{"formula": "alpha-quartz SiO2(0001) bearing 9.7 geminal silanol groups per square nanometer", "case": "C atom (in CH2O; bonded to 2 H and O, and to O of the surface) of reacted HCHO (turned into CH3O2 (with OH from the slab, on Si)), areal coverage of 0.70 per square nanometer", "xc": "PBEsol ΔSCF on r²SCAN+rVV10 geometries", "remark": "its lab check passed, but had no case like this; other products may be lower", "C 1s binding energy (referenced to the vacuum level of the adsorbate-free surface, calibrated to one measured line) [eV]": 293.72}